{"compound": "MgAl2O4 spinel", "system": "O-site P (P_O)", "method": "DFT-r2SCAN", "nearest-neighbour distance dNN of P (neighbour: O), charge +3 [angstrom]": 1.75, "Δr(P) from the lattice site, q = +3 [angstrom]": 1.15, "nearest-neighbour distance dNN of P (neighbour: Mg), charge +1 [angstrom]": 2.36, "Δr(P) from the lattice site, q = +1 [angstrom]": 0.58}